Calculated properties

Q: What does MS0 give for Sb4ScBi3Se6Te6 (Pm) (remark: doubtful: it includes the strain energy of another functional's geometry)?
A: The energy of mixing from Sb2Sc2Se3Te3 and Sb2Bi2Se3Te3 in the R3m structure is 6.922 meV/atom.